## Sr2MnSbO6 (I4/m)
r2SCAN+U results
single-crystal elastic constant C16: 10.3 GPa

## HfFeIrGa (F-43m)
r²SCAN results
single-crystal elastic constant C11: 300 GPa
single-crystal elastic constant C12: 133 GPa
single-crystal elastic constant C44: 113 GPa

## BaAu2GeSeS3 (P1)
r2SCAN+rVV10 results
single-crystal elastic constant C11: 86.8 GPa
single-crystal elastic constant C12: 29.5 GPa
single-crystal elastic constant C13: 28.2 GPa
single-crystal elastic constant C22: 43.4 GPa
single-crystal elastic constant C23: 29.8 GPa
single-crystal elastic constant C33: 39.5 GPa

## MgMnO2 (R-3m)
r2SCAN+U results
single-crystal elastic constant C11: 293 GPa
single-crystal elastic constant C12: 94.4 GPa
single-crystal elastic constant C13: 91.1 GPa
single-crystal elastic constant C33: 325 GPa
single-crystal elastic constant C44: 83.6 GPa
single-crystal elastic constant C14: -14.7 GPa

## SrSe2F10 (C2/c)
r2SCAN+rVV10 results
single-crystal elastic constant C44: 20.4 GPa
single-crystal elastic constant C55: 15.9 GPa
single-crystal elastic constant C66: 12.4 GPa
single-crystal elastic constant C15: 3.5 GPa
single-crystal elastic constant C25: 0.8 GPa
single-crystal elastic constant C35: -0.7 GPa

## magnesium carbodiimide (P63/mmc)
r²SCAN results
single-crystal elastic constant C11: 156 GPa
single-crystal elastic constant C12: 46.5 GPa
single-crystal elastic constant C13: 58.1 GPa
single-crystal elastic constant C33: 404 GPa
single-crystal elastic constant C44: 4.9 GPa

## SbSe2 (C2/m)
r2SCAN+rVV10 results
single-crystal elastic constant C44: 14.3 GPa
single-crystal elastic constant C55: 14.0 GPa
single-crystal elastic constant C66: 11.4 GPa
single-crystal elastic constant C15: 9.7 GPa
single-crystal elastic constant C25: 2.4 GPa
single-crystal elastic constant C35: 11.0 GPa

## cobalt arsenic sulfide (Pmn21)
r²SCAN results
single-crystal elastic constant C44: 132 GPa
single-crystal elastic constant C55: 83.9 GPa
single-crystal elastic constant C66: 126 GPa